{"formula": "HfNiAl", "sg": "P6̄2m, No. 189", "xc": "v2-sregTM", "average DOS within approximately ±0.2 eV of the Fermi level [states/eV per atom]": 0.403}
{"formula": "L12-ordered Au₃Cu", "case": "Pb_Au, substitution level 1/24", "xc": "OFR2", "remark": "doubtful: it includes the strain energy of another functional's geometry", "substitution energy [eV]": 0.77}
{"formula": "SrIn2S4", "sg": "I422", "xc": "HSE06 hybrid DFT", "lattice parameter a [angstrom]": 7.550, "c-axis length [angstrom]": 6.477, "ρ [g/cm3]": 4.007, "average distance from each atom to its closest neighbor [angstrom]": 2.582, "average distance from In to its 4 nearest neighbors [angstrom]": 2.475}
{"formula": "Sn2Ge3Se4Te", "sg": "Cm", "case": "(010) surface, 6.1 Å film", "xc": "HSE06 hybrid DFT", "electron affinity χ [eV]": 4.04}
{"formula": "Cu2InGaSe2Te2", "sg": "C2", "case": "(100) surface, 5.9 Å film", "xc": "HISS+SOC", "E_vac − E_VBM [eV]": 5.48}
{"formula": "CdZn₃S₂Te₂ (112̄0)", "sg": "P3m1, No. 156", "case": "6.2 Å slab", "xc": "DFT-LDA", "E_vac − E_VBM [eV]": 5.82}
{"formula": "FeRuAg₂O₈", "sg": "I4̄, No. 82", "xc": "r2SCAN meta-GGA", "ρ [g/cm3]": 5.678, "average distance from each atom to its closest neighbor [angstrom]": 1.813, "lattice parameter a [angstrom]": 5.059, "c-axis length [angstrom]": 11.44, "average distance from Fe to its 4 nearest neighbors [angstrom]": 1.662}
{"formula": "TiNb3Ni4", "sg": "I4mm", "xc": "TM", "average DOS within approximately ±0.4 eV of the Fermi level [states/eV per atom]": 0.657}
{"formula": "CaScInO₄", "sg": "Cmc2₁, No. 36", "xc": "HSE06 hybrid DFT", "ΔE_f [eV/atom]": -2.76}
{"formula": "ScCrO4", "sg": "I41/amd", "case": "(110) surface, 7.2 Å film", "xc": "r2SCAN meta-GGA", "E_surf [J m⁻²]": 0.79}
{"formula": "BaYPd₂Ga₂", "sg": "P3̄m1, No. 164", "xc": "r2SCAN meta-GGA", "volume per atom [Å3/atom]": 23.5}
{"formula": "Nb2Co3Al", "sg": "P63/mmc", "case": "(10-10) surface, 12.6 Å film", "xc": "r2SCAN meta-GGA", "E_surf [J m⁻²]": 2.93}
{"formula": "Pt2TiPdSiGe", "sg": "P4mm", "xc": "MVS", "theoretical electronic band gap [eV]": 0.00}
{"formula": "GaAl₂Sb₃ (010)", "sg": "Cc, No. 9", "case": "13.0 Å slab", "xc": "DFT-LDA", "theoretical direct band gap [eV]": 0.995}
{"formula": "Mn₃CoFe₆Ni₆", "sg": "I4mm, No. 107", "xc": "HSE03", "remark": "doubtful: it includes the strain energy of another functional's geometry", "enthalpy of mixing ΔH_mix from the P4mm end members Mn₂Fe₃Ni₃ and Co₂Fe₃Ni₃ [meV atom⁻¹]": -4.970}
{"formula": "hexagonal Be₃N₂ (101̄0)", "case": "9.8 Å slab", "xc": "N12-SX", "E_vac − E_VBM [eV]": 5.54}
{"formula": "Ba₂HoNbO₆ (110)", "sg": "Fm3̄m, No. 225", "case": "11.9 Å slab", "xc": "DFT (PBEsol)", "E_surf [J m⁻²]": 1.24}
{"formula": "ZrTiGe4", "sg": "F222", "xc": "vdW-DF3-opt1", "volume per atom [Å3/atom]": 16.8}
{"formula": "tetragonal InTe", "sg": "I4/mcm", "case": "Pd substituting for In (4-fold site), 1 in 16", "xc": "r2SCAN meta-GGA", "theoretical ε(lowest unoccupied) − ε(highest occupied) [eV]": 0.000}
{"formula": "Y2GaSi2", "case": "(100) film, about 8 Å thick (on the ordered crystal's own axes), with La for the outermost Y", "xc": "r2SCAN meta-GGA", "average DOS within approximately ±0.2 eV of the Fermi level [states/eV per atom]": 0.584}
{"formula": "Ti2MnIr2NiAl2", "sg": "P-4m2", "case": "neutral Mn-on-Ir antisite (site 2 of 2), 32-atom cell, from the pure elements", "xc": "PET-OMat-S (machine-learned potential)", "formation enthalpy [eV]": 1.73}
{"formula": "BaFe2C2", "sg": "I4/mmm", "case": "Mn substituting for Fe, 1 in 10", "xc": "r²SCAN+rVV10", "average DOS within approximately ±0.4 eV of the Fermi level [states/eV per atom]": 0.742}
{"formula": "VWIr2", "sg": "P4/mmm", "case": "neutral Ir vacancy, 32-atom cell", "xc": "rMS-RPBEl", "average DOS within approximately ±0.4 eV of the Fermi level [states/eV per atom]": 0.763}
{"formula": "K₃NbSe₂Te₂", "sg": "Fmm2, No. 42", "xc": "HISS", "theoretical direct band gap [eV]": 2.256, "hole effective mass (harmonic mean over directions) [mₑ]": 0.762}
{"formula": "Hf₃Zr₃CN₅", "sg": "Pmm2, No. 25", "case": "Oᵢ⁰, 24 atoms per supercell", "xc": "BEEF-vdW", "average DOS within approximately ±0.4 eV of the Fermi level [states/eV per atom]": 0.248}
{"formula": "B2 TiCo", "sg": "Pm-3m", "case": "Bi substituting for Ti, 1 in 16", "xc": "r2SCAN meta-GGA", "lattice parameter a [angstrom]": 3.006, "average bond length at the dopant site (8 nearest neighbors) [angstrom]": 2.700, "volumetric strain based on volume per atom [%]": 1.790}
{"formula": "Ga₅Al₃As₈", "sg": "R3m, No. 160", "xc": "HSE06 hybrid DFT", "theoretical largest energy gap near the Fermi level [eV]": 1.639, "theoretical ε(lowest unoccupied) − ε(highest occupied) [eV]": 1.639}
{"formula": "TlFeSe₂", "sg": "C2/m, No. 12", "xc": "r2SCAN meta-GGA", "remark": "not the ground state; doubtful", "closest atom–atom distance [angstrom]": 2.239}
{"formula": "SrCoRuGe₂", "sg": "I4̄m2, No. 119", "case": "V_Co⁰, 25 atoms per supercell", "xc": "HSE06 hybrid DFT", "average DOS within approximately ±0.4 eV of the Fermi level [states/eV per atom]": 0.388}
{"formula": "Cs2HgClBr3", "sg": "Immm", "case": "neutral Hg interstitial, 35-atom cell", "xc": "DD-r²SCANH", "theoretical largest energy gap near the Fermi level [eV]": 3.013, "theoretical ε(lowest unoccupied) − ε(highest occupied) [eV]": 3.013}
{"formula": "Mg₂Rh₃In", "sg": "Cmmm, No. 65", "xc": "DFT (PBEsol)", "average DOS within approximately ±0.2 eV of the Fermi level [states/eV per atom]": 0.405, "Voigt–Reuss–Hill shear modulus [GPa]": 74.73, "Hill-averaged Young's modulus [GPa]": 191.2, "Voigt-Reuss-Hill Poisson ratio ν_VRH": 0.279, "speed of sound (longitudinal, polycrystalline) [km s⁻¹]": 5.325, "isotropic aggregate V_S [km s⁻¹]": 2.946}
{"formula": "Ca₂CoPt₃Si₄", "sg": "P4̄m2, No. 115", "case": "Co_Pt⁰ (5-fold site), 30 atoms per supercell", "xc": "r2SCAN meta-GGA", "average DOS within approximately ±0.4 eV of the Fermi level [states/eV per atom]": 0.461, "spin polarization around the Fermi energy [%]": 1.62, "largest atomic spin magnetic moment [Bohr magnetons]": 1.020}